Calculated properties

formula, symmetry, system, theory, remark, result
KInSbH(11-20) surface, No. 160, 6.8 Å thin film, DFT-PBEsol, -, electron affinity (EA) 3.35 eV
Mg8La(110) surface, No. 139, 13.6 Å thin film, DFT-r2SCAN, -, "near-Fermi-level density of states (DOS, window half-width ≈ 0.2 eV) 0.597 states/eV per atom"
Fe10CoNi, No. 2, -, DFT-PBEsol, doubtful: it relaxed to a cell whose proportions differ from the given one's by over 8%, atomic volume 11.1 Å^3/atom
B2 VRu, No. 221, "Lu dopant on a vanadium site (Lu_V), 1 of 16 replaced", r2SCAN+SOC, doubtful, "near-Fermi-level density of states (DOS, window half-width ≈ 0.4 eV) 1.368 states/eV per atom"
GdCu4In, No. 216, -, DFT-r2SCAN, -, optical reflectance for 589 nm light 72.68 %; real refractive index (589 nm) 3.361; k at 589 nm 5.495; real refractive index (193 nm) 0.905; k at 193 nm 2.126
Nb2V3Al(10-10) surface, No. 194, 12.7 Å thin film, HISS, -, "near-Fermi-level density of states (DOS, window half-width ≈ 0.2 eV) 0.704 states/eV per atom"
Ag3CuCo2Sn2, R-3m, "neutral Sn vacancy, 32-atom cell", DFT-r2SCAN, -, "near-Fermi-level density of states (DOS, window half-width ≈ 0.4 eV) 0.423 states/eV per atom; spin polarisation near the Fermi level -31.69 %; maximum local spin moment 1.859 μ_B"
La2Ag2O5, No. 12, -, DFT-r2SCAN, -, atomic volume 15.2 Å^3/atom
MnFeS3(100) surface, No. 11, 11.1 Å thin film, DFT-r2SCAN, doubtful: the cell isn't fully relaxed, "near-Fermi-level density of states (DOS, window half-width ≈ 0.2 eV) 0.478 states/eV per atom; spin polarisation near the Fermi level 44.79 %; maximum local spin moment 3.516 μ_B"
TiZnGa(11-20) surface, No. 194, 6.3 Å thin film, DFT-r2SCAN, -, mean nearest-neighbour distance 2.597 Å; slab thickness d between the centres of the outermost atoms 4.558 Å; shortest interatomic distance 2.489 Å
Zr8CN2(001) surface, No. 12, 14.6 Å thin film, SOGGA, -, "near-Fermi-level density of states (DOS, window half-width ≈ 0.2 eV) 0.944 states/eV per atom"
SiN, No. 58, -, vdW-DF3-opt1, doubtful: it includes the strain energy of another functional's geometry, formation energy per atom -0.99 eV/atom
Sn2Si5, C2/m, "neutral Sn vacancy (next to 3 Si and 1 Sn), 42-atom cell, Sn-rich", vdW-DF-cx, doubtful: it includes the strain energy of another functional's geometry, energy of formation 2.54 eV
AuInBi(11-20) surface, No. 186, 4.5 Å thin film, DFT-HSE06, -, "near-Fermi-level density of states (DOS, window half-width ≈ 0.2 eV) 0.606 states/eV per atom"
Ta3Nb2N5, No. 187, -, HISS, -, "near-Fermi-level density of states (DOS, window half-width ≈ 0.4 eV) 0.026 states/eV per atom"
BaMgS2, -, "(001)-oriented slab, thickness t ≈ 9 Å (ordered-cell indices), Sr substitution at the outermost Ba sites", HISS, -, valence band maximum below the vacuum level 5.64 eV